V2Se (P4/nmm), substitutional Te on the Se site, substitution level 1/8 by PET-MAD-S 1.6 (machine-learned potential) (remark: doubtful: it includes the strain energy of another functional's geometry) => substitution energy 1.08 eV